DFT results

compound, space group, case, functional, remark, result
adsorbed NH₂ on the (101̄5) surface of ruthenium, -, periodic surface cell of 1.35 square nanometres, rev-vdW-DF2, "a forced packing, past saturation", work function (16.2 per nm²) 2.88 eV; mean Bader charge per adsorbate (16.2 per nm²) -0.35 e
Fe grown pseudomorphically on Ru(0001), -, 2 ML film, r²SCAN+rVV10, -, work function 4.55 eV; shortest distance from the first layer to substrate Ru 2.58 Å; Bader charge per atom of the first layer 0.20 e; magnitude of the top layer's Hirshfeld spin moment per atom 3.02 μB; top layer's d-band centre relative to the Fermi level -1.36 eV
N(CH₃)₂ adlayer on the N-terminated ε-TaN(101̄1) surface, -, periodic surface cell of 1.12 square nanometres, rev-vdW-DF2, "a forced packing, past saturation", work function (6.3 per nm²) 3.41 eV; mean Bader charge per adsorbate (6.3 per nm²) -0.53 e; work function (7.1 per nm²) 3.62 eV; mean Bader charge per adsorbate (7.1 per nm²) -0.54 e
one Rh atom on free-standing graphene with a Stone-Wales defect, -, "where it lands, in a periodic sheet of 72 atoms", r²SCAN+rVV10, the atom heals the defect, work function (on the atom's side) 4.13 eV
"initially bare NiAl(110), after adsorbing 1.1 F per nm²", -, 0.92 nm² cell, rev-vdW-DF2//r²SCAN+rVV10, r2SCAN+rVV10 missed its lab check on level shifts, work function 5.37 eV; change in work function from the unmodified surface 0.48 eV
initially unpassivated platinum (111) surface with chlorine adsorbed to an areal density of 1.2 atoms/nm², -, in-plane supercell area: 0.80 nm2, r²SCAN+rVV10, r2SCAN+rVV10's magnetism here may be an artefact; this method missed its lab check on level shifts, work function 5.61 eV; change in work function from the unmodified surface -0.18 eV
amorphous-like RuO₂ layer on Ru(0001) with 3.8 surface OH per nm² (modelling Ru's native oxide), -, "inhibitor layer of butanethiol (bound by BuSH + OH* → C4H9S* + H2O), A = 1.57 nm², θ = 0.6 molecules nm⁻²", r²SCAN+rVV10, one patch of a glass that a learned potential made; sensitive to the site, work function 5.19 eV
C5H5 adsorbed on the N/Ti-terminated TiN(100) surface, -, periodic surface cell of 1.07 square nanometres, rev-vdW-DF2, -, work function (0.9 per nm²) 3.63 eV; mean Bader charge per adsorbate (0.9 per nm²) -0.58 e; work function (1.9 per nm²) 3.99 eV; mean Bader charge per adsorbate (1.9 per nm²) -0.56 e; work function (2.8 per nm²) 4.28 eV; mean Bader charge per adsorbate (2.8 per nm²) -0.55 e
TiSi₂, Fddd, "freestanding (001) thin film (t = 1.07 nm), a < b < c, 5 atomic layers thick, ordered O adlayer on the top surface at 5.1 atoms/nm²", RPBE on rescaled r²SCAN geometries, this method missed its lab check on elements' work functions, work function (mean of the top and bottom faces) 3.71 eV
adlayer of CO on the Al-terminated (100) surface of RuAl, -, periodic surface cell of 1.07 square nanometres, rev-vdW-DF2, -, work function (11.2 per nm²) 5.19 eV; mean Bader charge per adsorbate (11.2 per nm²) -0.46 e; work function (13.0 per nm²) 5.27 eV; mean Bader charge per adsorbate (13.0 per nm²) -0.49 e; work function (14.9 per nm²) 5.35 eV; mean Bader charge per adsorbate (14.9 per nm²) -0.51 e
C₆H₆* on Ru/Si-terminated RuSi(110) (CsCl-type), -, periodic surface cell of 0.97 square nanometres, rev-vdW-DF2, "at best metastable in rev-vdW-DF2; a forced packing, past saturation", work function (3.1 per nm²) 3.90 eV; mean Bader charge per adsorbate (3.1 per nm²) -0.26 e; work function (4.1 per nm²) 4.00 eV; mean Bader charge per adsorbate (4.1 per nm²) -0.69 e
Pt grown pseudomorphically on Al(100), -, 3 ML film, r²SCAN+rVV10, -, work function 5.86 eV; shortest distance from the first layer to substrate Al 2.56 Å; magnitude of the top layer's Hirshfeld spin moment per atom 0.37 μB; top layer's d-band centre relative to the Fermi level -2.17 eV
bare Cu(111), -, "inhibitor layer of ethanol (bound by EtOH → C2H5O* + ½ H2), 1.48 nm² cell, 0.7 molecules per nm²", r²SCAN+rVV10, -, work function 4.55 eV
an adlayer of CH on Al/Rh-terminated RhAl(110), -, 1.01 nm² cell, rev-vdW-DF2, -, work function (7.9 per nm²) 4.37 eV; mean Bader charge per adsorbate (7.9 per nm²) -0.97 e; work function (9.9 per nm²) 4.33 eV; mean Bader charge per adsorbate (9.9 per nm²) -0.89 e
clean W(110), -, "inhibitor layer of hexamethyldisilazane (bound by SiMe3(NHSiMe3) → Si2C6H18N* + ½ H2), A = 1.48 nm², θ = 0.7 molecules nm⁻²", r²SCAN+rVV10, -, work function 3.73 eV
initially unpassivated nickel (100) surface with sulfur adsorbed to an areal density of 16.7 atoms/nm², -, in-plane supercell area: 0.96 nm2, rev-vdW-DF2//r²SCAN+rVV10, "a rebuilt layer, which a real surface needn't reach; its electronic state is in doubt; r2SCAN+rVV10 missed its lab check on level shifts", work function 5.33 eV; change in work function from the unmodified surface 0.13 eV
"one K atom on free-standing monolayer 1T-TiS2 with two S vacancies, one in each face and as close as they can be", -, "where it lands, in a periodic sheet of 46 atoms", r²SCAN+rVV10, -, work function (on the atom's side) 4.54 eV
"IrSi(011) (Si termination, axes b < a < c) with a SiCl adlayer", -, periodic surface cell of 1.57 square nanometres, rev-vdW-DF2, at best metastable in rev-vdW-DF2, work function (8.9 per nm²) 5.59 eV; mean Bader charge per adsorbate (8.9 per nm²) 0.24 e
an adlayer of NH on Mo(111), -, 1.2 nm² cell, rev-vdW-DF2, the surface itself rearranges, work function (9.2 per nm²) 3.00 eV; mean Bader charge per adsorbate (9.2 per nm²) -0.94 e; work function (11.6 per nm²) 3.15 eV; mean Bader charge per adsorbate (11.6 per nm²) -0.92 e; work function (12.5 per nm²) 3.31 eV; mean Bader charge per adsorbate (12.5 per nm²) -0.90 e
overlayer of C₂H₄ on Si-terminated MnP-type RhSi(011) (axes b < a < c), -, periodic surface cell of 1.58 square nanometres, rev-vdW-DF2, "a forced packing, past saturation", work function (6.3 per nm²) 4.01 eV; mean Bader charge per adsorbate (6.3 per nm²) -0.60 e; work function (7.6 per nm²) 4.00 eV; mean Bader charge per adsorbate (7.6 per nm²) -0.57 e
clean Au(100), -, in-plane supercell area: 1.34 nm2, r²SCAN+rVV10, -, work function 5.12 eV
CH₃ adsorbed on Ni-terminated δ-Ni₂Si(100) (axes b < a < c), -, periodic surface cell of 1.05 square nanometres, rev-vdW-DF2, -, work function (1.0 per nm²) 4.67 eV; mean Bader charge per adsorbate (1.0 per nm²) -0.57 e; work function (3.8 per nm²) 4.08 eV; mean Bader charge per adsorbate (3.8 per nm²) -0.59 e; work function (5.7 per nm²) 3.90 eV; mean Bader charge per adsorbate (5.7 per nm²) -0.50 e
pseudomorphic Ni/TiN(100) with a clean substrate surface, -, 3 ML film, r²SCAN+rVV10, -, work function 4.31 eV; shortest distance from the first layer to substrate N 1.88 Å; Bader charge per atom of the first layer -0.03 e; magnitude of the top layer's Hirshfeld spin moment per atom 0.92 μB; top layer's d-band centre relative to the Fermi level -1.62 eV
an adlayer of NH on Si-terminated hexagonal MoSi2(10-11), -, 1.07 nm² cell, rev-vdW-DF2, the surface itself rearranges; at best metastable in rev-vdW-DF2, work function (18.7 per nm²) 2.63 eV; mean Bader charge per adsorbate (18.7 per nm²) -1.47 e
iridium (111) substrate carrying an adsorbed layer of atomic carbon, -, periodic surface cell of 1.03 square nanometres, rev-vdW-DF2, "a forced packing, past saturation", work function (15.5 per nm²) 6.44 eV; mean Bader charge per adsorbate (15.5 per nm²) -0.27 e
Fe grown pseudomorphically on Os(0001), -, 2 ML film, r²SCAN+rVV10, -, work function 4.44 eV; shortest distance from the first layer to substrate Os 2.61 Å; Bader charge per atom of the first layer 0.23 e; magnitude of the top layer's Hirshfeld spin moment per atom 3.02 μB; top layer's d-band centre relative to the Fermi level -1.31 eV
an adlayer of C2H5 on Al-terminated Al3Ta(110), -, 1.4 nm² cell, rev-vdW-DF2, "the surface itself rearranges; at best metastable in rev-vdW-DF2; may be far too high, as forms that rebuild the surface were set aside", work function (9.3 per nm²) 3.99 eV
"initially bare Rh(111), after adsorbing 8.0 H per nm²", -, 0.75 nm² cell, r²SCAN+rVV10, its electronic state is in doubt; r2SCAN+rVV10's magnetism here may be an artefact; this method missed its lab check on level shifts, work function 5.33 eV; change in work function from the unmodified surface 0.09 eV
NiSi, Pnma, "free-standing 0.77 nm thick (100) film, 12 atomic layers, both faces Si-terminated and cut 0.87 Å above the next Ni layer, with 5.4 N atoms/nm² adsorbed in an ordered layer on the top face", RPBE on rescaled r²SCAN geometries, this method missed its lab check on elements' work functions; partly reconstructed from the ideal cut, work function (mean of the top and bottom faces) 4.81 eV
initially unpassivated aluminum (111) surface with chlorine adsorbed to an areal density of 7.3 atoms/nm², -, in-plane supercell area: 0.83 nm2, rev-vdW-DF2//r²SCAN+rVV10, "a rebuilt layer, which a real surface needn't reach; r2SCAN+rVV10 missed its lab check on level shifts", work function 5.38 eV; change in work function from the unmodified surface 1.14 eV
V grown pseudomorphically on Cu(110), -, 3 ML film, r²SCAN+rVV10, -, work function 4.04 eV; shortest distance from the first layer to substrate Cu 2.58 Å; Bader charge per atom of the first layer 0.44 e; magnitude of the top layer's Hirshfeld spin moment per atom 1.78 μB; top layer's d-band centre relative to the Fermi level 0.64 eV
Co grown pseudomorphically on Al(111), -, 1 ML coverage, r²SCAN+rVV10, -, work function 4.52 eV; shortest distance from the first layer to substrate Al 2.42 Å; magnitude of the top layer's Hirshfeld spin moment per atom 1.56 μB; top layer's d-band centre relative to the Fermi level -1.20 eV